First-principles data

According to DFT (LDA), AlB2-type LuB2 (P6/mmm) has a bulk modulus of 200 GPa.
At the DFT (r2SCAN) level, hexagonal VNbC2 (P-6m2) shows a bulk modulus of 246 GPa.
As measured, Al (Fm-3m) has a bulk modulus of 75.2 GPa (isothermal). At the DFT (PBEsol) level, alpha-Al shows a bulk modulus of 82 GPa.
When GaSb (F-43m) at ambient pressure is measured, the bulk modulus is 57.92 GPa. At the DFT (PBEsol) level, zinc-blende GaSb (P = 6 GPa) shows a bulk modulus of 79 GPa.
According to DFT (PBEsol), cubic CdAu3 (Pm-3m) has a bulk modulus of 148 GPa.